Computed values

post-reaction complex in the gas-phase reaction of CH₃C(O)OH with Si(O)(OSiH₃)₃ to give CH₂C(O)OH and Si(OH)(OSiH₃)₃, doublet; second reactant: a molecular model of a non-bridging oxygen, which is an Si-O radical; surface modeled: silica by ωB97X-D3(BJ) => distance between the C and H atoms whose bond is broken in the reaction 4.36 Å, Mayer bond index of the C-H bond that the reaction cleaves 0.00, separation of the oxygen and hydrogen atoms between which the reaction forms a bond 0.97 Å, O-H MBO (bond formed on reaction) 0.91
(100)-oriented silicon (2×1 surface, 1 NH₂ + 1 H on each dimer, all NH₂ on one side of the dimer row), etch step (*Si)2(*SiH)Si(NH2) + HF(g) + H2O(g) → (*Si)2(*SiH)SiF + H2O(g) + NH3(g) (HF replacing NH2, with H2O as the proton's relay), in-plane cell area of 1.18 nm² by HSE06-D3(BJ)//r2SCAN+rVV10 with a CCSD(T) cluster correction (remark: r2SCAN+rVV10 missed its lab check on barriers) => ΔE‡ relative to the adsorbed reactants 0.75 eV, relative TS energy (separated reactants = 0) -0.46 eV, reverse barrier from the adsorbed products 1.03 eV, effective barrier (largest energy rise from an earlier to a later state along the pathway, including desorption) 0.75 eV
bare Co(0001) surface, reaction Hf(NMe2)4 → C8H23HfN4* + H* (by C-H scission; Hf(NMe2)4 = tetrakis(dimethylamido)hafnium) at a full inhibitor layer of ethanol (bound by EtOH → C2H5O* + ½ H2; 5.4 per nm²), supercell area of 1.47 nm² by r2SCAN+rVV10 (remark: not checked against measurements; an unconfirmed saddle; the inhibitors move aside, over an unknown barrier) => ETS − E(separated reactants) 1.06 eV, transition-state energy relative to the adsorbed state 1.73 eV
the reaction SiHBr2* → SiHBr* + Br* on Si-terminated tetragonal MoSi2(112) by rev-vdW-DF2 (remark: this method missed its lab check; the saddle is mainly another motion than the bond's breaking) => activation energy (Ea) relative to the adsorbed reactant state 0.12 eV
reaction La(SH)₂(g) + e⁻ → La(SH)⁺(g) + SH⁻(g) + e⁻ by CCSD(T)//ωB97X-D3(BJ) (remark: not checked against measurements) => thermodynamic threshold energy at 0 K 7.18 eV
interstitial Al in densified vitreous SiO₂, charge: 0, configurational average over supercells by DFT (r2SCAN) (remark: not checked against measurements; the glass is a bond-switching model) => effective migration barrier over 10 Å, measured from the lowest site 2.93 eV
Ru₂Al₃ (No. 139), jump of one matrix ruthenium atom into an adjacent vacant ruthenium site, jump distance 3.02 Å, fractional displacement (0, 0, -0.21) by PBEsol + a wind-force scattering model (remark: the same calculation in r2SCAN missed its lab check; its sign is often wrong in transition metals) => wind effective charge–resistivity product K for current along the hop direction (negative if the atom is pushed with the electrons) -361 micro-ohm cm
NiAl (No. 221), unsupported 3.04-nm-thick nanosheet with (110) faces, made, 15 atomic layers thick, top surface covered by an ordered hydrogen overlayer at 8.6 atoms nm⁻², T = 300 K, current ∥ [1-10] by PBEsol on rescaled r2SCAN geometries (remark: not checked against measurements) => width-normalised Sharvin conductance GSh/W 28.2 G₀/nm, ballistic conductance per unit cross-sectional area 0.720 ×10¹⁵ S/m², ratio of ballistic conductance per cross-sectional area to that of the bulk 0.698, bulk-normalized conductivity (CRTA, same τ as bulk) 0.565, fraction of the adsorbate-free film's ballistic conductance along the same lattice direction 0.793